DFT results

Task: estimate the DFT (LDA) result for the (001) face of monoclinic CrCoP2 (space group P21/m) (5.8 Å thin film) (remark: doubtful: it includes the strain energy of another functional's geometry).
Answer: surface energy 2.59 J/m²

Q: What does DFT-r2SCAN give for the (11-20) face of rhombohedral AlGa2InO6 (space group R-3) (5.2 Å thin film)?
A: The surface energy is 1.31 J/m².